Calculated properties

According to r²SCAN+rVV10, GaSiSe<sub>3</sub> [#162] has a band-gap shift per unit pressure of -50.1 meV/GPa, a calculated hydrostatic deformation potential of the gap (dE_g/dlnV) of 1.38 eV, a calculated logarithmic volume derivative of the minimum direct bandgap of 0.54 eV and a bulk modulus B of 27.6 GPa.
At the r²SCAN+rVV10 level, Y<sub>3</sub>InSe<sub>6</sub> [#36] shows a band-gap shift per unit pressure of -23.7 meV/GPa, a calculated hydrostatic deformation potential of the gap (dE_g/dlnV) of 1.37 eV, a calculated logarithmic volume derivative of the minimum direct bandgap of 2.03 eV and a bulk modulus B of 58.0 GPa.
According to r²SCAN, Ag2Ga2SeS3 [C2] has a band-gap shift per unit pressure of 49.0 meV/GPa, a calculated hydrostatic deformation potential of the gap (dE_g/dlnV) of -3.18 eV, a calculated logarithmic volume derivative of the minimum direct bandgap of -3.18 eV and a bulk modulus B of 64.9 GPa.
According to r²SCAN+U, V<sub>4</sub>O<sub>3</sub>F<sub>9</sub> [#1] has a band-gap shift per unit pressure of -24.7 meV/GPa, a calculated hydrostatic deformation potential of the gap (dE_g/dlnV) of 0.59 eV, a calculated logarithmic volume derivative of the minimum direct bandgap of 0.66 eV, a d ln μ/d ln V of the magnetic moment μ of 0.04 and a bulk modulus B of 24.0 GPa.
According to r²SCAN, BaNd<sub>2</sub>O<sub>4</sub> [#62] (remark: 4f levels left out) has a band-gap shift per unit pressure of -3.2 meV/GPa, a calculated hydrostatic deformation potential of the gap (dE_g/dlnV) of 0.31 eV, a calculated logarithmic volume derivative of the minimum direct bandgap of 0.31 eV and a bulk modulus B of 97.2 GPa.
According to r²SCAN, La<sub>2</sub>Cu<sub>2</sub>O<sub>5</sub> [#12] has a band-gap shift per unit pressure of 2.9 meV/GPa, a calculated hydrostatic deformation potential of the gap (dE_g/dlnV) of -0.35 eV, a calculated logarithmic volume derivative of the minimum direct bandgap of -0.60 eV, a d ln μ/d ln V of the magnetic moment μ of 0.01 and a bulk modulus B of 118 GPa.
At the r²SCAN level, lithium metasilicate [#36] shows a band-gap shift per unit pressure of 63.4 meV/GPa, a calculated hydrostatic deformation potential of the gap (dE_g/dlnV) of -5.22 eV, a calculated logarithmic volume derivative of the minimum direct bandgap of -5.42 eV and a bulk modulus B of 82.4 GPa.
According to r²SCAN+rVV10, HgCdSe2 [P3m1] has a band-gap shift per unit pressure of 28.4 meV/GPa, a calculated hydrostatic deformation potential of the gap (dE_g/dlnV) of -1.52 eV, a calculated logarithmic volume derivative of the minimum direct bandgap of -1.52 eV and a bulk modulus B of 53.4 GPa.